Relaxed structures from a DFT study of these cases:
- MoCl5 adsorbed on a full inhibitor layer of (dimethylamino)dimethyl(octyl)silane (bound by SiMe2(nOct)(NMe2) → SiC12H28N* + ½ H2; 2.6 per nm²) on bare Mo(110)
- the reaction MoCl5 → MoCl4* + Cl* at a full inhibitor layer of (dimethylamino)dimethyl(octyl)silane (bound by SiMe2(nOct)(NMe2) → SiC12H28N* + ½ H2; 2.6 per nm²) on bare Mo(110)
- the reaction [C12H28NSi]* + MoCl5 → Cl* + [C12H28NSi]MoCl4* at a full inhibitor layer of (dimethylamino)dimethyl(octyl)silane (bound by SiMe2(nOct)(NMe2) → SiC12H28N* + ½ H2; 2.6 per nm²) on bare Mo(110)
- MoCl5 adsorbed on a full inhibitor layer of (dimethylamino)dimethyl(octyl)silane (bound by SiMe2(nOct)(NMe2) → SiC12H28N* + ½ H2; 2.6 per nm²), less one molecule per cell, on bare Mo(110)

They can include metastable forms and reference structures, such as a clean host or a free molecule. Learned potentials proposed many of the starting structures, and made any amorphous part.

A slab (C48H112Mo88N4Si4), relaxed in r2SCAN+rVV10 with the first 44 atoms held:
256
Lattice="12.9631 0 0 -6.1003 11.8623 0 0 0 32.5" pbc="T T F"
Mo 6.482 0 6
Mo 9.15 0.539 6
Mo 11.819 1.078 6
Mo 1.525 1.618 6
Mo 4.194 2.157 6
Mo 6.863 2.696 6
Mo 9.532 3.235 6
Mo -0.762 3.774 6
Mo 1.906 4.314 6
Mo 4.575 4.853 6
Mo 7.244 5.392 6
Mo -3.05 5.931 6
Mo -0.381 6.47 6
Mo 2.288 7.01 6
Mo 4.957 7.549 6
Mo 7.625 8.088 6
Mo -2.669 8.627 6
Mo 0 9.166 6
Mo 2.669 9.706 6
Mo 5.338 10.245 6
Mo -4.957 10.784 6
Mo -2.288 11.323 6
Mo 0 0 8.223
Mo 2.669 0.539 8.223
Mo 5.338 1.078 8.223
Mo 8.007 1.618 8.223
Mo 10.676 2.157 8.223
Mo 0.381 2.696 8.223
Mo 3.05 3.235 8.223
Mo 5.719 3.774 8.223
Mo 8.388 4.314 8.223
Mo -1.906 4.853 8.223
Mo 0.763 5.392 8.223
Mo 3.431 5.931 8.223
Mo 6.1 6.47 8.223
Mo 8.769 7.01 8.223
Mo -1.525 7.549 8.223
Mo 1.144 8.088 8.223
Mo 3.813 8.627 8.223
Mo 6.482 9.166 8.223
Mo -3.813 9.706 8.223
Mo -1.144 10.245 8.223
Mo 1.525 10.784 8.223
Mo 4.194 11.323 8.223
Mo 4.168 2.169 10.428
Mo 9.516 3.248 10.445
Mo 4.595 4.844 10.439
Mo 7.602 8.108 10.421
Mo -0.005 9.175 10.447
Mo 2.688 9.697 10.439
Mo -4.936 10.771 10.438
Mo 9.143 0.537 10.472
Mo 11.808 1.065 10.47
Mo 1.515 1.604 10.471
Mo 6.874 2.694 10.472
Mo -0.75 3.763 10.459
Mo 1.904 4.326 10.475
Mo 7.247 5.401 10.468
Mo 9.897 5.923 10.458
Mo -0.384 6.464 10.48
Mo 2.273 6.999 10.455
Mo 4.959 7.531 10.451
Mo -2.652 8.627 10.475
Mo 5.343 10.268 10.471
Mo -2.286 11.334 10.464
Mo 0.36 11.853 10.455
Mo 3.853 8.66 12.54
Mo 2.684 0.548 12.588
Mo 5.381 1.028 12.597
Mo 8.031 1.63 12.623
Mo 10.663 2.125 12.579
Mo 0.428 2.737 12.639
Mo 3.061 3.218 12.569
Mo 5.702 3.773 12.58
Mo -1.938 4.88 12.59
Mo 3.413 5.956 12.626
Mo 6.095 6.482 12.566
Mo 8.793 6.983 12.594
Mo -1.537 7.577 12.622
Mo 1.168 8.044 12.611
Mo 6.511 9.193 12.56
Mo -3.84 9.741 12.573
Mo 1.509 10.748 12.567
Mo -0.025 0.075 12.653
Mo 8.313 4.264 12.728
Mo 0.778 5.378 12.721
Mo 4.199 11.239 12.749
Mo -1.203 10.171 12.752
C 6.849 0.42 14.291
C -0.723 1.563 14.35
C -2.79 6.448 14.365
C 1.82 6.473 14.44
H 11.254 2.148 14.471
H 2.972 6.42 14.549
H 1.349 11.314 14.463
H -2.23 5.465 14.551
H 1.676 7.604 14.56
H 7.542 1.176 14.742
H 0.011 2.314 14.759
H -2.1 7.173 14.845
H 6.206 9.566 14.967
N 8.249 4.438 15.136
H 6.178 4.863 15.128
H 6.529 7.168 15.067
H 4.571 8.873 15.118
N -1.168 10.253 15.151
H -3.222 10.766 15.216
H 6.59 3.151 15.319
H -0.571 8.237 15.34
N 4.671 10.982 15.277
H 3.292 1.015 15.406
H 4.532 2.222 15.437
H 8.946 2.467 15.365
H -2.884 9.044 15.361
H 0.729 9.391 15.523
C 5.249 9.651 15.495
Si 5.577 0.022 15.595
H 10.178 3.689 15.6
H 4.142 4.204 15.629
C 6.877 4.169 15.601
Si 8.784 6.104 15.586
H 2.77 10.195 15.638
C -2.538 10.039 15.656
Si 11.935 0.418 15.789
H 1.952 2.712 15.842
C 9.129 3.457 15.789
C 7.308 7.224 15.834
H 7.659 8.259 15.841
C -0.32 9.212 15.761
H 8.99 0.079 15.896
C 4.24 1.271 15.882
H -0.665 4.902 15.901
H 1.359 0.338 16.02
C 3.406 10.995 16.028
Si 1.516 5.98 16.256
H -5.331 10.591 16.292
C -5.525 11.638 16.543
C 3.825 4.58 16.613
C -0.269 5.607 16.639
H -0.89 6.5 16.615
H 5.434 9.453 16.564
H 6.794 4.257 16.696
H 4.222 5.596 16.708
C 1.814 3.256 16.788
N 2.388 4.58 16.757
H 6.858 7.008 16.812
H 3.137 7.76 16.774
H -2.576 10.111 16.75
H 8.955 3.438 16.871
H -0.453 9.184 16.851
H 4.074 1.425 16.951
H 10.052 1.616 16.967
H 0.744 3.309 16.992
H 7.69 1.577 17.109
H 3.564 10.821 17.103
C 11.082 1.353 17.187
C 2.244 7.396 17.299
H 1.555 8.248 17.308
H 1.127 10.97 17.264
C 0.316 11.705 17.284
H 11.62 2.28 17.406
H 4.293 3.959 17.392
C 9.398 5.971 17.378
H -2.711 5.297 17.47
H 2.278 2.663 17.588
H -0.365 5.163 17.634
H -2.36 7.754 17.635
H 2.833 0.166 17.806
C 6.955 1.172 17.813
H 6.15 1.918 17.853
H 8.575 5.482 17.923
H -4.06 8.007 17.96
H -0.426 11.307 17.991
C 0.722 0.012 18.052
H 11.072 0.76 18.106
C -3.242 7.286 18.089
H 0.455 1.048 18.282
H -3.75 10.567 18.626
H 6.875 11.253 18.613
C -3.959 11.64 18.556
H 3.179 6.083 18.73
C 2.606 7.015 18.741
H 0.515 6.546 19.045
H 8.996 2.719 19.117
H 8.407 0.338 19.17
C 7.594 1.076 19.193
H 3.264 7.774 19.18
H 4.503 0.764 19.341
H 7.362 3.187 19.547
C -2.99 7.089 19.58
C 8.123 2.411 19.706
H -2.189 6.35 19.711
C 1.386 6.819 19.65
H 2.122 1.51 19.807
C 2.452 0.467 19.878
H 6.851 0.686 19.899
H -1.687 8.77 19.913
H 9.078 6.646 20.036
H -0.312 3.336 20.092
H 1.121 7.766 20.136
H -3.391 9.129 20.14
C 3.937 0.428 20.219
H 1.789 4.791 20.174
H 5.329 2.838 20.293
C -2.624 8.367 20.323
H -1.861 11.254 20.395
H 3.613 3.124 20.463
H 1.871 0.022 20.697
H -0.3 1.668 20.654
C 1.595 5.734 20.701
C -0.386 2.705 20.983
C 4.499 2.774 21.006
H -0.505 5.453 21.037
C 8.493 2.374 21.183
H 9.686 4.171 21.171
H 9.322 1.67 21.333
H 2.499 5.947 21.286
C 4.321 1.312 21.405
H -1.388 2.842 21.398
H 1.673 2.974 21.55
H 8.016 4.419 21.636
C 0.405 5.582 21.637
H 7.646 1.969 21.751
C 8.866 3.734 21.754
C -2.478 8.159 21.825
H 5.254 0.955 21.855
H 4.927 4.725 21.869
C 0.684 3.05 22.013
H -1.764 7.349 21.999
H 3.556 1.231 22.189
C 4.766 3.693 22.189
H 0.268 6.519 22.187
H -3.436 7.813 22.233
H -1.057 9.731 22.192
H -2.732 10.225 22.352
C 0.515 4.435 22.64
C -2.035 9.409 22.575
H 5.654 3.372 22.742
H 0.673 2.302 22.812
H 3.924 3.688 22.886
C 9.264 3.674 23.224
H -2.548 5.504 23.226
H 10.122 3.001 23.337
H -0.385 4.431 23.267
H 1.357 4.627 23.316
H 8.746 5.715 23.743
H 8.448 3.222 23.799
C 9.606 5.041 23.796
H 0.092 8.48 24.122
C -1.945 9.229 24.088
H -1.128 7.21 24.186
C -0.89 8.219 24.525
H -2.925 8.924 24.472
H -1.726 10.198 24.546
H 9.921 4.981 24.839
H -0.804 8.184 25.613

A slab (C48Cl5H112Mo89N4Si4, net moment 2.9 μB), relaxed in r2SCAN+rVV10 with the first 44 atoms held:
262
Lattice="12.9631 0 0 -6.1003 11.8623 0 0 0 32.5" pbc="T T F"
Mo 6.482 0 6
Mo 9.15 0.539 6
Mo 11.819 1.078 6
Mo 1.525 1.618 6
Mo 4.194 2.157 6
Mo 6.863 2.696 6
Mo 9.532 3.235 6
Mo -0.762 3.774 6
Mo 1.906 4.314 6
Mo 4.575 4.853 6
Mo 7.244 5.392 6
Mo -3.05 5.931 6
Mo -0.381 6.47 6
Mo 2.288 7.01 6
Mo 4.957 7.549 6
Mo 7.625 8.088 6
Mo -2.669 8.627 6
Mo 0 9.166 6
Mo 2.669 9.706 6
Mo 5.338 10.245 6
Mo -4.957 10.784 6
Mo -2.288 11.323 6
Mo 0 0 8.223
Mo 2.669 0.539 8.223
Mo 5.338 1.078 8.223
Mo 8.007 1.618 8.223
Mo 10.676 2.157 8.223
Mo 0.381 2.696 8.223
Mo 3.05 3.235 8.223
Mo 5.719 3.774 8.223
Mo 8.388 4.314 8.223
Mo -1.906 4.853 8.223
Mo 0.763 5.392 8.223
Mo 3.431 5.931 8.223
Mo 6.1 6.47 8.223
Mo 8.769 7.01 8.223
Mo -1.525 7.549 8.223
Mo 1.144 8.088 8.223
Mo 3.813 8.627 8.223
Mo 6.482 9.166 8.223
Mo -3.813 9.706 8.223
Mo -1.144 10.245 8.223
Mo 1.525 10.784 8.223
Mo 4.194 11.323 8.223
Mo 4.162 2.171 10.427
Mo 4.591 4.845 10.444
Mo 2.259 7.005 10.433
Mo 7.608 8.099 10.423
Mo -0.005 9.184 10.429
Mo 2.689 9.704 10.439
Mo -4.937 10.763 10.427
Mo 9.145 0.537 10.461
Mo 11.806 1.062 10.471
Mo 1.511 1.601 10.469
Mo 6.879 2.682 10.454
Mo 9.52 3.253 10.454
Mo -0.749 3.764 10.469
Mo 1.894 4.331 10.497
Mo 7.244 5.393 10.494
Mo 9.896 5.925 10.468
Mo -0.387 6.459 10.48
Mo 4.953 7.521 10.46
Mo -2.65 8.627 10.474
Mo 5.348 10.262 10.461
Mo -2.285 11.335 10.459
Mo 0.36 11.855 10.457
Mo 3.849 8.662 12.519
Mo 2.676 0.543 12.576
Mo 5.38 1.065 12.602
Mo 8.033 1.642 12.623
Mo 10.669 2.095 12.58
Mo 3 3.156 12.57
Mo 5.693 3.735 12.579
Mo -1.925 4.883 12.601
Mo 6.166 6.515 12.582
Mo 8.807 6.977 12.623
Mo -1.517 7.604 12.602
Mo 1.141 8.067 12.584
Mo 6.519 9.186 12.563
Mo -3.838 9.731 12.572
Mo 1.493 10.771 12.556
Mo -0.017 0.05 12.652
Mo 0.383 2.705 12.654
Mo 3.334 5.965 12.665
Mo -1.204 10.211 12.744
Mo 4.205 11.232 12.738
Mo 8.353 4.243 12.76
Mo 0.782 5.388 12.751
C 6.856 0.471 14.295
C 12.221 1.385 14.403
Cl 4.993 5.263 14.405
C -2.662 6.494 14.354
H 2.901 6.858 14.427
H 11.201 1.887 14.508
H -2.009 5.566 14.542
C 1.778 6.63 14.47
H 1.311 11.343 14.459
H 1.4 7.703 14.585
H 7.577 1.208 14.741
H -1.996 7.275 14.783
H 4.517 8.674 14.79
H 6.177 9.392 14.835
H -0.079 2.147 14.875
N -1.237 10.406 15.099
N 4.581 10.777 15.121
H 3.476 1.4 15.205
H 6.819 7.192 15.193
H -3.061 9.333 15.169
H -3.241 11.096 15.18
H 10.56 3.737 15.302
N 8.548 4.445 15.275
C 5.163 9.436 15.265
H 9.317 2.496 15.384
H 2.909 3.84 15.435
H -0.755 8.365 15.402
H 2.682 9.943 15.424
H 1.616 2.655 15.535
Si 5.588 0.124 15.627
H 6.887 3.177 15.626
H 0.598 9.461 15.562
C -2.635 10.271 15.554
C 9.584 3.498 15.727
Si 9.042 6.125 15.708
Si 11.841 0.161 15.805
C -0.464 9.346 15.771
H 2.791 11.667 15.826
C 4.293 1.402 15.929
H 4.745 2.395 15.882
C 3.31 10.716 15.881
C 7.338 4.081 16.043
H 6.607 4.877 16.018
C 7.579 7.244 15.973
H 7.925 8.28 16.019
H -5.152 10.615 16.002
C 2.126 3.451 16.094
Si 1.78 6.119 16.339
H 4.165 6.894 16.281
H 5.255 9.134 16.319
N 1.237 4.498 16.499
H -2.698 10.244 16.649
C 7.171 11.184 16.68
H 1.763 0.903 16.849
H -0.541 3.43 16.828
H 9.658 3.492 16.819
H 3.894 1.258 16.937
H 9.879 1.266 16.946
H 7.122 7.017 16.943
H -0.626 9.382 16.85
H 3.478 10.456 16.931
H 2.61 2.986 16.961
H 4.465 4.481 16.972
C 3.525 6.434 17.04
H 7.593 3.89 17.092
C 10.894 0.975 17.196
H 7.745 1.543 17.179
H -0.368 7.124 17.248
H -2.178 5.495 17.348
C 0.27 11.756 17.33
C 0.194 4.03 17.379
C 9.838 6.04 17.408
H -2.279 8.026 17.449
H 6.708 10.458 17.361
H 1.045 10.985 17.367
C 1.112 0.329 17.513
C 0.7 7.14 17.454
H 1.05 8.173 17.495
H 11.404 1.857 17.583
C 4.288 5.275 17.702
H 6.183 2 17.813
H -0.332 4.86 17.845
H 3.382 7.223 17.791
C 6.945 1.211 17.853
H 10.832 0.267 18.027
H 0.429 1.057 17.961
H 9.187 5.424 18.047
H 5.281 5.631 18.002
H -0.525 11.413 18.01
C -2.886 7.385 18.1
H 0.598 3.398 18.184
H -3.83 7.92 18.248
H -3.358 10.975 18.299
H 0.856 6.739 18.462
H 2.522 4.558 18.71
C -4.165 11.62 18.668
H 3.091 1.566 18.88
C 3.589 4.677 18.926
H 9.037 2.623 18.96
H 3.977 3.666 19.095
H -1.036 9.029 19.12
C 7.507 1.154 19.267
H -1.372 6.481 19.329
Cl 6.493 8.551 19.304
H -4.802 10.983 19.288
H 8.222 0.327 19.35
C -2.166 7.23 19.44
Cl 3.25 9.525 19.351
C 2.522 0.877 19.52
H 7.496 3.3 19.474
C 8.189 2.463 19.642
H 1.696 1.471 19.931
H 6.696 0.935 19.974
C -1.545 8.523 19.954
H 5.878 5.934 20.121
H 3.478 6.516 20.071
C 3.766 5.467 20.22
H -2.859 6.818 20.182
H -2.331 9.209 20.292
H -1.835 11.705 20.256
Cl 11.783 0.201 20.529
H 0.58 10.083 20.6
C 3.419 0.415 20.659
H 10.403 3.774 20.687
H 0.224 7.576 20.709
Mo 5.179 9.829 20.71
H 4.485 2.275 20.835
H 5.514 4.348 20.78
C 5.184 5.397 20.775
H 8.931 4.661 21.046
H 3.076 5.065 20.972
C 8.699 2.522 21.073
C -0.524 8.299 21.064
H 9.311 1.638 21.282
C 9.517 3.779 21.337
H -3.239 11.586 21.304
C 3.942 1.581 21.49
C 0.191 9.573 21.492
H 7.848 2.482 21.765
H 3.092 2.148 21.889
H -1.011 7.834 21.928
H 2.499 11.068 21.876
H 2.029 8.595 22
H -0.529 10.259 21.952
H 7.319 6.684 22.148
H 5.744 0.673 22.223
C 5.302 5.948 22.188
H 4.905 6.971 22.229
H -1.358 5.286 22.403
H 7.184 4.967 22.483
C 1.348 9.325 22.452
C 4.859 1.169 22.634
C 6.735 5.942 22.706
C 9.957 3.928 22.787
H -2.878 6.09 22.798
C 2.115 10.597 22.788
H 5.798 3.107 22.894
H 4.667 5.355 22.858
Cl 5.971 9.619 22.872
C -2.25 5.226 23.033
H 10.579 3.07 23.063
H 4.352 0.423 23.256
H 1.472 11.332 23.28
H 9.075 3.888 23.435
H 0.97 8.864 23.371
C 5.29 2.349 23.495
H 2.961 10.399 23.45
H 4.427 2.829 23.963
H -1.931 5.319 24.072
C 6.834 6.214 24.2
H 5.974 2.042 24.288
H 7.873 6.239 24.534
H 6.378 7.173 24.453
H 6.319 5.436 24.768

A slab (C48H112Mo88N4Si4), relaxed in r2SCAN+rVV10 with the first 44 atoms held:
256
Lattice="12.9631 0 0 -6.1003 11.8623 0 0 0 32.5" pbc="T T F"
Mo 6.482 0 6
Mo 9.15 0.539 6
Mo 11.819 1.078 6
Mo 1.525 1.618 6
Mo 4.194 2.157 6
Mo 6.863 2.696 6
Mo 9.532 3.235 6
Mo -0.762 3.774 6
Mo 1.906 4.314 6
Mo 4.575 4.853 6
Mo 7.244 5.392 6
Mo -3.05 5.931 6
Mo -0.381 6.47 6
Mo 2.288 7.01 6
Mo 4.957 7.549 6
Mo 7.625 8.088 6
Mo -2.669 8.627 6
Mo 0 9.166 6
Mo 2.669 9.706 6
Mo 5.338 10.245 6
Mo -4.957 10.784 6
Mo -2.288 11.323 6
Mo 0 0 8.223
Mo 2.669 0.539 8.223
Mo 5.338 1.078 8.223
Mo 8.007 1.618 8.223
Mo 10.676 2.157 8.223
Mo 0.381 2.696 8.223
Mo 3.05 3.235 8.223
Mo 5.719 3.774 8.223
Mo 8.388 4.314 8.223
Mo -1.906 4.853 8.223
Mo 0.763 5.392 8.223
Mo 3.431 5.931 8.223
Mo 6.1 6.47 8.223
Mo 8.769 7.01 8.223
Mo -1.525 7.549 8.223
Mo 1.144 8.088 8.223
Mo 3.813 8.627 8.223
Mo 6.482 9.166 8.223
Mo -3.813 9.706 8.223
Mo -1.144 10.245 8.223
Mo 1.525 10.784 8.223
Mo 4.194 11.323 8.223
Mo 4.165 2.171 10.42
Mo 9.518 3.247 10.447
Mo 4.599 4.842 10.431
Mo 4.959 7.531 10.449
Mo 7.605 8.104 10.421
Mo -0.006 9.175 10.448
Mo 2.685 9.7 10.446
Mo -4.937 10.768 10.432
Mo 9.141 0.536 10.475
Mo 11.807 1.063 10.47
Mo 1.513 1.603 10.471
Mo 6.876 2.695 10.47
Mo -0.746 3.764 10.467
Mo 1.902 4.326 10.48
Mo 7.25 5.403 10.468
Mo 9.902 5.922 10.462
Mo -0.382 6.462 10.485
Mo 2.273 6.999 10.454
Mo -2.65 8.625 10.477
Mo 5.339 10.265 10.468
Mo -2.286 11.334 10.461
Mo 0.36 11.853 10.454
Mo 3.856 8.666 12.546
Mo 12.929 0.055 12.641
Mo 2.68 0.551 12.581
Mo 5.367 1.047 12.585
Mo 8.021 1.633 12.623
Mo 10.664 2.12 12.58
Mo 0.428 2.729 12.646
Mo 3.058 3.222 12.569
Mo 5.7 3.778 12.575
Mo -1.924 4.875 12.596
Mo 3.412 5.951 12.608
Mo 6.104 6.483 12.565
Mo 8.805 6.98 12.604
Mo -1.529 7.575 12.631
Mo 1.153 8.053 12.612
Mo 6.515 9.186 12.552
Mo -3.843 9.733 12.57
Mo 1.491 10.766 12.577
Mo 8.323 4.263 12.725
Mo 0.803 5.38 12.746
Mo -1.216 10.183 12.748
Mo 4.185 11.238 12.755
C 6.77 0.478 14.302
C -0.725 1.498 14.347
C -2.748 6.429 14.377
C 1.921 6.526 14.446
H 3.072 6.698 14.407
H 11.247 2.067 14.487
H 1.219 11.348 14.484
H -2.173 5.452 14.564
H 1.596 7.609 14.599
H 7.473 1.211 14.764
H 0.01 2.247 14.756
H -2.072 7.162 14.868
H 5.876 9.348 15.023
N 8.272 4.411 15.122
H 6.554 7.13 15.105
H 4.161 8.91 15.147
N -1.239 10.319 15.14
H -3.291 10.79 15.136
H 3.181 1.216 15.191
H 6.578 3.157 15.241
H 6.212 4.886 15.161
N 4.546 10.983 15.272
H 8.93 2.424 15.355
H -0.649 8.312 15.433
H -2.93 9.083 15.401
H 0.661 9.467 15.52
C 4.94 9.589 15.527
Si 5.442 0.118 15.57
H 10.187 3.623 15.555
C 6.898 4.149 15.581
H 4.199 5.063 15.648
Si 8.818 6.074 15.585
C -2.609 10.103 15.636
H 7.574 10.442 15.618
H 2.568 10.438 15.656
Si 11.947 0.299 15.75
H 4.387 2.326 15.767
C 9.14 3.413 15.768
H 7.695 8.249 15.816
C -0.383 9.311 15.786
H 8.988 0.303 15.857
C 4.028 1.298 15.88
C 7.353 7.212 15.85
C 3.292 11.171 16.02
H 1.35 0.095 16.147
H -0.87 4.031 16.093
Si 2.023 5.937 16.264
C -5.577 11.259 16.32
H 1.123 2.504 16.404
C 3.848 5.583 16.549
H -0.693 5.725 16.544
H 4.295 6.586 16.465
H 5.062 9.387 16.604
H 6.834 4.172 16.677
N 1.058 4.592 16.717
H -2.676 10.245 16.728
C -0.37 4.712 16.797
H 6.928 7.022 16.845
H 3.667 1.165 16.907
H 2.621 3.237 16.948
H 8.983 3.403 16.853
H -0.493 9.351 16.874
H 7.573 1.657 17.135
H 10.292 1.664 17.075
C 1.543 3.285 17.054
H 2.017 8.301 17.103
H 3.432 11.014 17.099
C 11.275 1.23 17.247
H 0.922 11.101 17.329
C 0.124 11.849 17.295
C 9.454 5.934 17.368
C 1.547 7.358 17.399
H 0.471 7.52 17.446
H -1.013 2.048 17.507
H 10.237 5.181 17.472
H -2.102 7.563 17.531
H 4.438 3.8 17.607
H 5.997 2.097 17.742
C 6.77 1.321 17.8
H -0.737 4.482 17.812
C 4.402 4.879 17.795
H -3.758 8.042 17.835
C -5.544 10.793 17.787
H 5.451 5.173 17.93
H -4.947 9.878 17.879
H 8.601 5.548 17.951
C -3.033 7.238 18.012
H -0.652 11.489 17.986
H 11.193 0.579 18.123
H 1.288 3.019 18.094
H 6.416 10.522 18.142
H 1.878 7.124 18.413
H 2.203 0.132 18.46
H 0.668 0.963 18.46
C 1.137 0.005 18.698
H -0.89 8.971 18.828
H 8.845 2.777 19.007
H 2.64 4.812 19.049
C 3.699 5.081 19.133
C 7.306 1.288 19.226
H 8.031 0.469 19.329
H 7.265 3.426 19.401
H 3.73 6.138 19.424
C -2.827 7.095 19.519
C 7.956 2.604 19.628
H -2.09 6.302 19.706
H 6.486 1.057 19.917
H 4.389 3.186 19.868
C -0.972 8.808 19.907
H 9.196 6.738 19.955
H -3.086 9.183 19.983
H -0.277 7.991 20.141
C 4.368 4.232 20.208
C -2.392 8.37 20.238
H 0.44 10.399 20.192
C -5.123 11.612 20.188
H 5.419 4.536 20.295
H -1.227 10.889 20.412
H 6.781 11.437 20.415
H -4.595 10.695 20.469
C -0.516 10.077 20.621
H 2.509 1.164 20.739
H 0.881 1.811 20.753
H 9.794 4.248 20.814
C 1.473 0.928 21.021
C 8.354 2.678 21.095
H 8.195 4.813 21.242
H 9.084 1.889 21.319
H -2.486 8.215 21.318
H 2.688 3.944 21.528
C 8.937 4.035 21.465
C 3.729 4.287 21.588
H 7.477 2.47 21.721
H 3.692 5.326 21.938
C -0.348 9.941 22.131
H 4.507 2.395 22.244
H 0.287 9.072 22.343
H 1.27 11.37 22.347
H 5.77 0.214 22.524
C 1.405 0.7 22.528
H -3.703 10.643 22.537
C 4.492 3.436 22.595
H 5.541 3.761 22.613
H -2.155 5.748 22.618
H -1.314 9.737 22.602
C 0.27 11.189 22.748
H 3.458 0.151 22.789
H 0.41 0.321 22.795
C 9.367 4.158 22.919
H 1.513 1.659 23.047
H 10.112 3.386 23.143
H 9.196 6.315 23.052
C -3.627 11.608 23.05
C 9.937 5.533 23.242
H 8.508 3.949 23.568
H 0.351 11.111 23.834
H 2.893 3.152 24.004
C 3.939 3.477 24.013
H -2.718 5.612 24.285
H 3.932 4.513 24.369
H 4.747 1.565 24.638
C -3.71 11.395 24.555
H -4.663 10.94 24.834
H -2.911 10.744 24.915
C 4.741 2.606 24.97
H 5.781 2.939 25.021
H 2.469 0.483 25.088
H 4.333 2.631 25.982
